r2SCAN meta-GGA run on PtNiGeSi (Pmn21), slab: large (remark: −1.16 eV and −1.17 eV on other faces) finished: DFT-r2SCAN NH3 adsorption energy = -0.81 eV
r2SCAN meta-GGA run on CuPt2Ru2IrO12 (Cmmm), (010) surface, slab: large finished: DFT-r2SCAN NH3 adsorption energy = -2.07 eV
r2SCAN meta-GGA run on Zr4GaPb2N2 (P3m1), (0001) surface, slab: large finished: DFT-r2SCAN NH3 adsorption energy = -0.91 eV
r2SCAN meta-GGA run on Pd2SbAs2P (P21), (001) surface finished: DFT-r2SCAN NH3 adsorption energy = -0.24 eV
r2SCAN meta-GGA run on GaMo4Si7 (Pm), slab: large (remark: −1.28 eV on another face) finished: DFT-r2SCAN NH3 adsorption energy = -1.05 eV
r2SCAN meta-GGA run on CoNiSn3 (P3m1), (0001) surface finished: DFT-r2SCAN NH3 adsorption energy = -0.10 eV
r2SCAN meta-GGA run on SnAuPt5Ni26Ge30B (Pm), slab: large (remark: −0.82 eV on another face) finished: DFT-r2SCAN NH3 adsorption energy = -1.31 eV
r2SCAN meta-GGA run on Sn11SiO24 (Cmmm), slab: large (remark: −1.78 eV on another face) finished: DFT-r2SCAN NH3 adsorption energy = -2.17 eV
r2SCAN meta-GGA run on RuCoSiP (Pmn21), (0 1 1) surface, slab: large finished: DFT-r2SCAN NH3 adsorption energy = -0.85 eV
r2SCAN meta-GGA run on RuPtSbTe3 (P21), (0 0 1) surface, slab: large finished: DFT-r2SCAN NH3 adsorption energy = -1.06 eV
r2SCAN meta-GGA run on Co3BaO6 (Cmcm), (0 0 1) surface finished: DFT-r2SCAN NH3 adsorption energy = -1.01 eV